First-principles data

rev-vdW-DF2 run on Pt2Zr2S6TeSe [Cm, #8] (remark: doubtful: it relaxed to a cell whose proportions differ from the given one's by over 8%) finished: energy of mixing from ZrPtS3Te and ZrPtS3Se in the P3m1 structure = -1.009 meV/atom